Relaxed structures from a DFT study of interstitial Cu at the Ga core of the 30° Shockley partial in GaP (F-43m)

They can include metastable forms and reference structures, such as a clean host or a free molecule. Learned potentials proposed many of the starting structures, and made any amorphous part.

The defect in the dipole's cell (CuGa288P288, charge +1), relaxed in r2SCAN:
577
Lattice="20.6184 -18.908 0.9328 19.5518 18.908 -0.8187 0 0 15.4207" pbc="T T T"
P 12.017 9.041 -0.344
Ga 27.619 9.832 -0.275
P 16.534 5.895 -0.175
Ga 25.437 6.674 -0.196
P 18.74 9.032 -0.156
P 25.41 9.03 -0.2
Ga 14.264 9.814 -0.223
Ga 20.968 9.815 -0.151
P 14.292 12.183 -0.198
P 21.068 2.742 -0.066
Ga 16.597 3.538 -0.111
Ga 23.283 3.532 -0.092
P 23.221 5.889 -0.144
Ga 18.765 6.673 -0.144
P 20.97 12.175 -0.117
Ga 16.536 12.967 -0.126
Ga 23.191 12.959 -0.144
P 23.213 15.319 -0.072
Ga 21.177 0.385 0.045
P 16.597 15.33 -0.042
Ga 18.841 16.134 -0.018
P 12.471 -0.442 0.141
Ga 14.626 0.396 0.052
Ga 25.807 -2.745 0.217
Ga 12.493 -2.808 0.278
P 28.169 -6.669 0.388
P 30.39 -3.458 0.358
Ga 10.315 -6.058 0.451
Ga 30.425 -5.891 0.488
P 10.346 -3.743 0.457
P 8.069 -6.736 0.571
Ga 5.864 -2.789 0.688
Ga 32.849 -2.765 0.818
P 5.908 -0.412 0.823
Ga 3.76 0.424 0.929
Cu 30.881 -1.245 0.965
P 39.642 -0.405 1.061
Ga 37.442 0.403 1.116
P 32.952 -0.35 1.214
P 4.059 2.773 1.155
Ga 6.33 3.541 1.22
P 6.385 5.903 1.319
Ga 33.18 3.617 1.436
P 33.205 5.962 1.476
Ga 8.639 6.657 1.5
P 9.214 -0.602 1.616
P 10.985 2.696 1.625
P 30.954 2.937 1.603
Ga 28.756 6.736 1.611
P 28.743 9.079 1.632
Ga 10.895 9.844 1.56
Ga 13.213 3.528 1.732
P 13.162 5.89 1.658
P 26.559 5.904 1.725
Ga 15.401 6.673 1.738
P 15.388 9.036 1.718
Ga 24.3 9.812 1.737
P 17.723 2.746 1.84
P 24.404 2.749 1.84
Ga 19.946 3.53 1.85
Ga 26.609 3.544 1.777
P 19.884 5.888 1.792
Ga 22.107 6.671 1.783
P 22.079 9.03 1.773
Ga 17.624 9.817 1.769
P 17.64 12.18 1.804
P 24.295 12.169 1.766
Ga 19.871 12.968 1.821
P 28.865 -0.403 1.87
Ga 24.529 0.393 1.937
P 19.921 15.33 1.902
Ga 22.148 16.13 1.884
P 15.649 -0.4 2.033
P 22.321 -0.404 1.974
Ga 11.305 0.373 1.995
Ga 17.859 0.392 1.991
P 18.011 -16.139 2.12
Ga 20.237 -15.342 2.089
P 20.23 -3.544 2.107
Ga 15.776 -2.758 2.133
Ga 22.45 -2.76 2.11
P 20.296 -12.983 2.164
Ga 15.869 -12.175 2.22
Ga 22.528 -12.199 2.175
P 15.869 -9.821 2.245
P 22.547 -9.837 2.202
Ga 24.782 -9.06 2.247
Ga 18.09 -9.042 2.203
P 18.066 -6.684 2.187
P 24.771 -6.698 2.22
Ga 20.289 -5.902 2.172
P 13.572 -3.561 2.222
P 26.929 -3.555 2.197
Ga 13.612 -5.92 2.263
Ga 27.005 -5.918 2.293
Ga 9.19 -2.89 2.308
Ga 29.15 -2.791 2.279
P 29.279 -9.868 2.393
Ga 11.418 -9.072 2.371
P 11.404 -6.723 2.399
Ga 30.923 0.754 2.378
P 31.541 -6.676 2.457
Ga 6.957 -5.959 2.512
P 6.974 -3.608 2.562
Ga 7.215 0.39 2.63
Ga 33.799 -5.937 2.659
P 33.866 -3.572 2.768
Ga 36.126 -2.775 2.833
P 2.734 -0.408 2.861
Ga 0.538 0.405 2.917
P 36.325 -0.412 3.024
P 7.499 2.709 3.135
Ga 34.144 0.398 3.178
P 34.248 2.776 3.334
Ga 32.101 6.73 3.425
Ga 9.779 3.442 3.478
P 9.774 5.833 3.46
P 29.858 6.038 3.544
P 12.016 9.038 3.515
Ga 29.884 3.724 3.56
Ga 12.013 6.657 3.562
Ga 14.261 9.816 3.636
Ga 27.631 9.837 3.578
P 14.35 2.741 3.702
P 27.734 2.762 3.696
Ga 16.587 3.528 3.748
P 16.528 5.887 3.682
P 23.228 5.892 3.709
Ga 18.761 6.67 3.713
Ga 25.444 6.684 3.657
P 18.741 9.031 3.698
P 25.416 9.041 3.654
Ga 20.97 9.817 3.705
P 14.285 12.185 3.667
P 20.981 12.18 3.737
Ga 16.527 12.967 3.734
Ga 23.206 12.969 3.71
P 21.073 2.744 3.786
Ga 23.285 3.534 3.762
P 16.585 15.33 3.827
P 23.258 15.334 3.78
Ga 18.823 16.13 3.844
P 19.002 -0.402 3.91
P 25.615 -0.405 3.898
Ga 14.473 0.391 3.931
Ga 21.206 0.388 3.891
Ga 27.808 0.387 3.868
P 21.334 -16.137 4.01
Ga 23.573 -15.341 4.023
Ga 19.111 -2.759 4.026
P 12.23 -0.418 4.039
Ga 16.914 -15.339 4.067
P 16.963 -12.978 4.133
P 23.64 -12.981 4.106
Ga 19.187 -12.192 4.1
P 19.199 -9.831 4.128
Ga 21.427 -9.049 4.127
P 21.409 -6.689 4.109
Ga 16.953 -5.905 4.116
Ga 23.639 -5.911 4.135
P 23.579 -3.551 4.062
P 16.899 -3.548 4.056
Ga 12.439 -2.771 4.137
Ga 25.803 -2.757 4.103
Ga 25.883 -12.204 4.17
P 25.914 -9.836 4.188
Ga 14.761 -9.047 4.184
P 14.738 -6.694 4.175
P 28.167 -6.675 4.246
P 12.547 -9.838 4.267
Ga 28.157 -9.056 4.295
Ga 10.26 -5.9 4.315
Ga 30.408 -5.855 4.346
P 10.221 -3.509 4.327
P 30.432 -3.464 4.251
P 8.061 -6.718 4.426
Ga 5.937 -2.789 4.537
P 6.187 -0.422 4.633
Ga 32.723 -2.739 4.675
Ga 3.942 0.397 4.75
Ga 31.004 0.642 4.834
P 39.578 -0.408 4.929
Ga 37.382 0.403 4.999
P 4.09 2.759 5.001
P 33.049 -0.416 5.091
Ga 6.348 3.529 5.06
P 6.394 5.896 5.163
Ga 33.19 3.628 5.289
P 33.209 5.969 5.337
Ga 8.643 6.657 5.349
P 30.987 2.9 5.442
Ga 10.894 9.852 5.416
P 10.943 2.672 5.505
P 13.15 5.873 5.519
Ga 28.75 6.747 5.497
P 28.74 9.088 5.497
Ga 13.193 3.504 5.598
Ga 26.602 3.548 5.616
P 19.886 5.888 5.645
P 26.555 5.907 5.579
Ga 15.394 6.663 5.594
Ga 22.108 6.67 5.636
P 15.385 9.028 5.572
P 22.079 9.027 5.627
Ga 17.622 9.813 5.623
Ga 24.298 9.808 5.592
P 24.29 12.163 5.626
P 17.728 2.746 5.691
P 24.398 2.748 5.694
Ga 19.95 3.53 5.702
P 17.642 12.176 5.655
Ga 19.873 12.967 5.672
P 19.928 15.329 5.747
Ga 22.155 16.136 5.724
P 15.67 -0.405 5.83
P 22.302 -0.406 5.841
P 29.06 -0.352 5.752
Ga 17.874 0.391 5.811
Ga 24.503 0.39 5.815
Ga 20.227 -15.34 5.947
P 17.999 -16.139 5.98
P 20.292 -12.98 6.021
Ga 22.524 -12.19 6.032
P 18.065 -6.684 6.048
Ga 20.287 -5.904 6.031
P 13.574 -3.566 6.044
P 20.226 -3.545 5.969
Ga 15.778 -2.762 5.972
Ga 22.445 -2.762 5.971
Ga 11.175 0.364 6.044
Ga 15.873 -12.172 6.078
P 15.87 -9.819 6.105
P 22.549 -9.829 6.058
Ga 18.09 -9.041 6.062
Ga 24.786 -9.05 6.104
P 24.782 -6.684 6.076
Ga 13.616 -5.923 6.103
Ga 27.019 -5.892 6.147
P 26.989 -3.523 6.053
Ga 29.227 -2.696 6.103
P 29.28 -9.869 6.246
Ga 11.419 -9.074 6.195
P 11.407 -6.727 6.191
P 31.532 -6.674 6.306
Ga 6.951 -5.971 6.379
Ga 9.158 -2.887 6.376
Ga 33.783 -5.916 6.518
P 6.95 -3.624 6.456
P 33.826 -3.549 6.613
P 2.764 -0.401 6.649
Ga 36.091 -2.766 6.693
Ga 0.562 0.405 6.722
Ga 7.084 0.409 6.684
P 36.271 -0.402 6.922
P 7.462 2.737 7.012
P 9.156 -0.596 7.062
Ga 34.069 0.428 7.062
P 34.239 2.79 7.197
Ga 9.756 3.462 7.347
P 9.766 5.845 7.317
Ga 32.088 6.736 7.283
Ga 29.885 3.61 7.4
P 29.871 5.963 7.391
Ga 12.01 6.662 7.417
P 12.016 9.041 7.368
Ga 27.619 9.834 7.437
P 27.707 2.779 7.546
P 16.534 5.893 7.535
Ga 25.437 6.674 7.515
P 25.41 9.03 7.51
Ga 14.261 9.819 7.487
P 14.288 12.187 7.512
Ga 27.863 0.429 7.638
P 14.373 2.741 7.555
P 21.069 2.742 7.643
Ga 16.598 3.538 7.599
Ga 23.283 3.531 7.619
P 23.221 5.888 7.565
Ga 18.765 6.673 7.566
P 18.741 9.032 7.553
Ga 20.968 9.814 7.559
P 20.971 12.174 7.593
Ga 16.531 12.968 7.583
Ga 23.191 12.959 7.566
P 23.215 15.318 7.637
P 25.659 -0.394 7.73
P 16.593 15.33 7.666
Ga 18.837 16.133 7.691
P 18.965 -0.4 7.772
Ga 14.626 0.396 7.763
Ga 21.178 0.385 7.753
P 21.342 -16.138 7.856
Ga 16.908 -15.339 7.929
Ga 23.581 -15.343 7.865
P 16.881 -3.543 7.914
P 23.592 -3.544 7.912
Ga 19.096 -2.757 7.882
Ga 25.819 -2.748 7.941
P 12.471 -0.442 7.851
P 16.963 -12.978 7.992
P 23.644 -12.983 7.952
Ga 19.186 -12.192 7.958
Ga 25.889 -12.212 8.018
P 19.202 -9.831 7.984
P 25.916 -9.841 8.041
Ga 14.748 -9.044 8.041
Ga 21.429 -9.048 7.983
P 14.723 -6.688 8.033
P 21.414 -6.687 7.964
Ga 16.941 -5.902 7.973
Ga 23.644 -5.905 7.988
Ga 12.493 -2.808 7.988
P 12.526 -9.818 8.125
Ga 28.157 -9.055 8.148
P 28.166 -6.674 8.1
P 30.427 -3.456 8.103
Ga 10.315 -6.058 8.162
Ga 30.405 -5.844 8.194
P 10.346 -3.743 8.167
P 8.069 -6.735 8.282
Ga 5.865 -2.789 8.398
Ga 32.695 -2.703 8.535
P 5.908 -0.412 8.532
Ga 3.761 0.425 8.637
P 39.645 -0.407 8.768
Ga 37.444 0.399 8.826
P 32.867 -0.357 8.939
P 4.06 2.773 8.865
Ga 6.33 3.541 8.93
P 6.385 5.904 9.03
Ga 33.166 3.61 9.155
P 33.201 5.957 9.189
Ga 8.639 6.658 9.211
P 9.214 -0.602 9.326
P 10.986 2.696 9.335
P 30.954 2.89 9.324
Ga 28.755 6.738 9.327
P 28.742 9.081 9.344
Ga 10.894 9.853 9.269
Ga 13.213 3.528 9.443
P 13.162 5.89 9.369
P 26.557 5.905 9.435
Ga 15.402 6.673 9.448
P 15.388 9.035 9.425
Ga 24.3 9.812 9.447
P 24.402 2.748 9.55
Ga 26.608 3.545 9.489
P 19.884 5.888 9.502
Ga 22.107 6.671 9.493
P 22.079 9.029 9.483
Ga 17.624 9.817 9.478
P 17.641 12.179 9.511
P 24.295 12.169 9.476
Ga 19.871 12.968 9.53
P 28.887 -0.391 9.596
Ga 24.527 0.391 9.647
P 17.723 2.746 9.55
Ga 19.946 3.53 9.559
P 19.923 15.329 9.609
Ga 22.149 16.13 9.592
P 15.649 -0.4 9.743
P 22.319 -0.404 9.683
Ga 11.305 0.373 9.705
Ga 17.859 0.392 9.7
P 18.013 -16.141 9.83
Ga 20.237 -15.342 9.799
P 20.228 -3.545 9.816
Ga 15.776 -2.758 9.843
Ga 22.448 -2.761 9.817
P 20.297 -12.982 9.874
Ga 15.865 -12.178 9.932
Ga 22.528 -12.198 9.885
P 22.549 -9.836 9.913
Ga 18.088 -9.043 9.913
P 18.065 -6.685 9.898
P 24.776 -6.692 9.93
Ga 20.288 -5.903 9.882
P 13.571 -3.56 9.933
P 26.967 -3.539 9.907
Ga 29.196 -2.711 9.945
Ga 30.939 0.63 9.946
P 15.868 -9.824 9.956
Ga 24.784 -9.055 9.956
Ga 13.612 -5.919 9.974
Ga 27.01 -5.901 9.998
Ga 9.19 -2.89 10.019
P 29.279 -9.868 10.102
Ga 11.417 -9.07 10.084
P 11.404 -6.722 10.11
P 31.534 -6.672 10.154
Ga 6.957 -5.958 10.223
P 6.975 -3.607 10.273
Ga 7.215 0.39 10.34
Ga 33.787 -5.917 10.36
P 33.841 -3.552 10.442
Ga 36.109 -2.777 10.534
P 2.737 -0.409 10.569
Ga 0.542 0.405 10.624
P 36.34 -0.418 10.734
Ga 34.15 0.367 10.829
P 7.499 2.709 10.845
P 34.251 2.755 11.036
Ga 32.096 6.727 11.135
Ga 9.779 3.443 11.188
P 9.774 5.833 11.169
P 12.017 9.039 11.222
Ga 29.884 3.702 11.26
P 29.858 6.023 11.252
Ga 12.013 6.658 11.272
Ga 14.262 9.818 11.341
Ga 27.63 9.839 11.289
P 14.35 2.741 11.413
P 27.726 2.762 11.408
P 16.528 5.887 11.391
P 23.228 5.892 11.419
Ga 18.761 6.67 11.423
Ga 25.443 6.686 11.367
P 18.742 9.031 11.408
P 25.416 9.042 11.364
Ga 20.97 9.817 11.415
P 14.286 12.186 11.362
P 20.981 12.18 11.447
Ga 16.529 12.965 11.441
Ga 23.206 12.969 11.42
Ga 27.793 0.383 11.532
P 21.072 2.744 11.496
Ga 16.588 3.527 11.459
Ga 23.284 3.534 11.47
P 16.587 15.328 11.524
P 23.258 15.334 11.49
Ga 18.825 16.13 11.548
P 19 -0.402 11.62
P 25.601 -0.404 11.612
Ga 14.474 0.391 11.642
Ga 21.204 0.388 11.6
P 21.336 -16.137 11.72
Ga 23.574 -15.34 11.732
Ga 19.11 -2.759 11.735
P 12.231 -0.418 11.749
Ga 16.907 -15.344 11.774
P 16.963 -12.982 11.843
P 23.642 -12.98 11.816
Ga 19.185 -12.194 11.81
P 19.198 -9.832 11.838
Ga 21.426 -9.05 11.837
P 21.408 -6.69 11.819
Ga 16.952 -5.906 11.827
Ga 23.639 -5.911 11.842
P 23.576 -3.552 11.767
P 16.898 -3.548 11.767
Ga 12.439 -2.771 11.848
Ga 25.798 -2.755 11.791
Ga 25.884 -12.202 11.88
P 25.915 -9.834 11.898
Ga 14.759 -9.048 11.895
P 14.737 -6.695 11.886
P 30.435 -3.448 11.943
P 12.546 -9.841 11.978
Ga 28.159 -9.051 12.002
P 28.17 -6.671 11.951
Ga 10.26 -5.899 12.026
Ga 30.408 -5.838 12.038
P 10.221 -3.509 12.038
P 8.061 -6.717 12.137
Ga 5.937 -2.789 12.248
P 6.187 -0.422 12.343
Ga 32.723 -2.731 12.364
Ga 31.007 0.628 12.428
Ga 3.942 0.397 12.46
P 39.589 -0.409 12.638
Ga 37.395 0.403 12.7
P 4.09 2.76 12.711
P 33.056 -0.414 12.774
Ga 6.348 3.53 12.77
P 6.395 5.898 12.873
Ga 33.187 3.616 12.984
P 33.209 5.96 13.043
P 30.99 2.871 13.135
Ga 8.644 6.658 13.059
Ga 10.895 9.851 13.122
P 10.943 2.672 13.215
P 13.151 5.873 13.228
Ga 28.751 6.743 13.2
P 28.741 9.085 13.206
Ga 13.193 3.504 13.308
Ga 26.597 3.552 13.317
P 26.553 5.91 13.289
Ga 15.394 6.664 13.304
Ga 22.108 6.67 13.346
P 15.385 9.029 13.279
P 22.078 9.028 13.338
Ga 17.623 9.813 13.333
Ga 24.298 9.808 13.303
P 24.289 12.163 13.337
P 29.06 -0.342 13.439
P 17.728 2.746 13.402
P 24.394 2.749 13.405
Ga 19.95 3.53 13.413
P 19.885 5.888 13.356
P 17.642 12.176 13.364
Ga 19.874 12.968 13.382
Ga 22.155 16.136 13.434
P 15.671 -0.405 13.54
Ga 17.874 0.391 13.522
Ga 24.493 0.391 13.521
P 19.927 15.33 13.456
P 22.295 -0.407 13.553
P 18.002 -16.139 13.687
Ga 20.229 -15.34 13.656
P 20.293 -12.98 13.73
Ga 22.524 -12.191 13.742
Ga 20.286 -5.904 13.74
P 20.225 -3.546 13.678
P 26.966 -3.527 13.749
Ga 15.778 -2.763 13.683
Ga 22.444 -2.762 13.676
Ga 15.871 -12.176 13.785
P 15.869 -9.822 13.815
P 22.549 -9.83 13.768
Ga 24.786 -9.05 13.813
Ga 18.089 -9.042 13.771
P 18.064 -6.685 13.758
P 24.782 -6.686 13.785
Ga 13.616 -5.924 13.813
Ga 27.018 -5.893 13.848
P 13.575 -3.566 13.754
Ga 29.185 -2.686 13.76
Ga 11.175 0.364 13.755
Ga 11.418 -9.075 13.905
P 11.407 -6.728 13.901
P 29.281 -9.867 13.954
P 31.538 -6.669 14.002
Ga 6.95 -5.97 14.09
Ga 9.158 -2.887 14.087
Ga 33.795 -5.934 14.22
P 6.95 -3.623 14.167
P 33.855 -3.566 14.283
Ga 36.117 -2.767 14.394
P 2.765 -0.401 14.361
Ga 0.563 0.405 14.434
Ga 7.083 0.409 14.395
P 36.291 -0.404 14.623
Ga 34.095 0.428 14.711
P 7.462 2.737 14.722
P 9.156 -0.595 14.773
P 34.243 2.789 14.897
P 9.766 5.846 15.027
Ga 32.09 6.732 14.987
Ga 9.756 3.462 15.058
Ga 29.881 3.604 15.076
P 29.872 5.958 15.095
Ga 12.01 6.661 15.127
P 27.703 2.783 15.25
Ga 27.85 0.436 15.309
P 14.373 2.741 15.265
P 25.652 -0.393 15.438
P 18.964 -0.4 15.484
P 21.342 -16.138 15.566
Ga 16.911 -15.338 15.634
Ga 23.582 -15.343 15.576
P 16.882 -3.543 15.624
P 23.585 -3.546 15.622
Ga 19.098 -2.757 15.593
P 16.964 -12.977 15.7
P 23.645 -12.982 15.662
Ga 19.187 -12.192 15.667
Ga 25.89 -12.211 15.728
P 19.202 -9.831 15.694
Ga 21.429 -9.048 15.693
P 14.723 -6.689 15.743
P 21.413 -6.688 15.674
Ga 16.941 -5.902 15.683
Ga 23.643 -5.907 15.696
P 12.526 -9.821 15.833
P 25.917 -9.84 15.751
Ga 14.748 -9.045 15.75
Ga 28.16 -9.056 15.857
